DFT results

Within mBEEF, an YFeB(100) slab (space group P4/nmm) (film 3.5 angstroms in thickness) is found to have a total magnetic moment per atom of 0.3 μB per atom.
Cs2IrClBr5 (space group I4mm) was studied in PBEsol, where its total magnetic moment per atom equals 0.1 μB per atom.
Pd2NiAu (space group P4/mmm) was studied in r²SCAN+rVV10, where its total magnetic moment per atom equals 0.4 μB per atom.
Fe3Co2Ni (space group P3m1) was studied in PBEsol (remark: not the ground state), where its total magnetic moment per atom equals 1.3 μB per atom.
Within PBEsol, WCo5PtAl (space group Amm2) is found to have a total magnetic moment per atom of 0.4 μB per atom.
a NpPd2Ge2(100) slab (space group I4/mmm) (film 8.2 angstroms in thickness) was studied in mBEEF, where its total magnetic moment per atom equals 0.9 μB per atom.
Within HSE06, Mo2VO6 (space group P42/mnm) is found to have a total magnetic moment per atom of 0.1 μB per atom.
a CsNiBr3(11-20) slab (space group P63/mmc) (film 14.8 angstroms in thickness) was studied in HSE06, where its total magnetic moment per atom equals 0.4 μB per atom.